Q: What does DFT (PBEsol) give for Si substituting for Ge (4-fold site) in La2Zn4SnGe3 [C222] (1 in 9)?
A: The substitution energy is 0.2 eV.